formula  case  functional  remark  result
H scission step BH2OC(CF3)(CHC(CF3)(O))* → BHOC(CF3)(CHC(CF3)(O))* + H* on the (100) facet of Ir  -  r²SCAN+rVV10//rev-vdW-DF2  the same calculation in rev-vdW-DF2 missed its lab check; a lower, chelated state may have been missed  forward barrier E_a,fwd, referenced to the adsorbed reactant 0.00 eV
the reaction Al(CH3)2Cl* → Al(CH3)2* + Cl* on Al-terminated RuAl(100) precovered with 1.9 chd per nm²  1.61 nm² cell, chd: 1,3-cyclohexadiene  r²SCAN+rVV10//rev-vdW-DF2  the same calculation in rev-vdW-DF2 missed its lab check on clean surfaces' barriers  forward barrier E_a,fwd, referenced to the adsorbed reactant 0.69 eV; E_TS − E(gas-phase reactant) -1.34 eV
the reaction Rh(MeCp)(chd)* → Rh(cyclo[CH2CHCHCHCHCH])(MeCp)* + H* on Rh(211)  chd: 1,3-cyclohexadiene  r²SCAN+rVV10//rev-vdW-DF2  the same calculation in rev-vdW-DF2 missed its lab check; an adsorbate's ring lies on the surface, and has nearly left its metal; DFT didn't follow the whole path; the slab's lower magnetic state isn't used  forward barrier E_a,fwd, referenced to the adsorbed reactant 0.11 eV
the reaction CH3CH2I* → CH3CHI* + H* on Mo(110) precovered with 5.3 I per nm²  1.12 nm² cell  RPBE//rev-vdW-DF2  the barrier may be too high, as the path starts above the reactants' lowest state; the layer rearranges into a higher form than its reference, and a lower one may exist; the reactant is unbound in this method, so this means little  forward barrier E_a,fwd, referenced to the adsorbed reactant 1.72 eV
*Al(CH3)Cl → *Al(CH3) + *Cl on NiAl(100) (Al-terminated)  -  RPBE//rev-vdW-DF2  -  forward barrier E_a,fwd, referenced to the adsorbed reactant 0.09 eV
the reaction Al(CH3)2Cl* → Al(CH3)Cl* + CH3* on Al-terminated θ-CuAl2(001) precovered with 3.8 (Cp) per nm²  1.83 nm² cell  RPBE//rev-vdW-DF2  the surface itself rearranges; an adsorbed state may be short-lived; the barrier may be far too high, as the path may not begin at the reactant's lowest pose; the layer rearranges into a higher form than its reference, and a lower one may exist; the search may have missed a lower arrangement of the layer  forward barrier E_a,fwd, referenced to the adsorbed reactant 2.37 eV
BH3* → BH2* + H* on acac-precovered Ru(10-15) (1.8 acac/nm²)  1.69 nm² cell, acac: acetylacetonate  optB88-vdW//rev-vdW-DF2  the same calculation in rev-vdW-DF2 missed its lab check on clean surfaces' barriers; the barrier may be too high, as the path starts above the reactants' lowest state  forward barrier E_a,fwd, referenced to the adsorbed reactant 0.47 eV; E_a of the reverse step, with the products adsorbed apart as the reference 0.98 eV
surface dissociation step SiF2I* + * → SiFI* + F* on Co/Si-terminated CoSi2(110)  -  r²SCAN+rVV10//rev-vdW-DF2  the same calculation in rev-vdW-DF2 missed its lab check  forward barrier E_a,fwd, referenced to the adsorbed reactant 0.89 eV